First-principles data

At the r2SCAN+rVV10 level, hexafluoroacetylacetone (enol) adsorbed on Si(111), with one Cl on each top Si atom (molecular adsorption, coverage 0.87 nm⁻²) shows a minimum nonbonded O(ads)···Cl(surf) distance of 3.24 Å.